AlBiO3, (100)-oriented film, ~8 Å thick, indexed on the ordered crystal's axes, outermost Bi replaced by Sc; DFT-r2SCAN; ionization potential: 6.1 eV